Computed values

Formula, Symmetry, Case, Functional, Remark, Result, experimental value
MoSeTe, P3̄m1, "2D sheet, 2 layers", HSE06@PBE, -, electron affinity 4.1 eV, -
HfSnSe₄, P3̄m1, "vanadium incorporated on the Sn sublattice, 1 in 4", SevenNet-l3i5+D3(BJ) (machine-learned potential), -, substitution energy -0.6 eV, -
InAlSbAs(112̄0) slab, P3m1, 15.3 Å film, DFT-PBE, -, mean distance to the nearest neighbour 2.572 Å; distance between the film's outermost nuclei 13.69 Å; shortest distance between two atoms 2.427 Å, -
Ti₄VCN₄, R3m, -, DFT-PBE, -, energy of formation -1.4 eV/atom, -
wurtzite AlAs, P63mc, "neutral As vacancy, 48-atom cell, As-rich", PBE+D3(BJ), doubtful: it includes the strain energy of another functional's geometry, defect formation energy 4.4 eV, -
1T-SnSe₂, P3̄m1, "2D sheet, 1 layer", PET-OMat-S (machine-learned potential), doubtful: it includes the strain energy of another functional's geometry, energy of formation -0.3 eV/atom, -
rocksalt InN, -, "neutral point defect Inᵢ, 32-atom cell, N-rich", DFT-PBEsol, doubtful, defect formation energy 7.9 eV, -
NbWGeSi3, Pm, "neutral W vacancy (next to 4 Ge and 6 Si), 24-atom cell, from the pure elements", DFT-PBE, doubtful: it includes the strain energy of another functional's geometry, defect formation energy 3.4 eV, -
NbS₂, P6₃/mmc, -, DFT (LDA), doubtful: it includes the strain energy of another functional's geometry, energy of formation -1.2 eV/atom, NbS2 (phase not stated): formation enthalpy = -356 kJ/mol (298.15 K)
Hf₃TiC₂N₂, R3m, "point defect Zr_Hf (site 1 of 3), 16.7% Zr", DFT (r2SCAN), -, density of states within about 0.4 eV of the Fermi level 0.255 states/eV per atom, -
InTe, -, 2D sheet, DFT-PBE, -, ionization energy 5.4 eV, -
ordered Ga₀.₂Al₀.₈Sb(112̄0) slab, R3m, 4.3 Å film, BLYP+D3, -, calculated band gap 1.5 eV, "Ga0.2Al0.8Sb (alloy, F-43m): band gap = 1.49 eV (300 K, cast ingot, p-type 8.6e17 to 2.8e18 cm-3, optical)"